First-principles data

Task: estimate the SevenNet-0 (machine-learned potential) result for Bi2 Nb1 O8 Ta1 (Pm).
Answer: energy of formation -2.01 eV per atom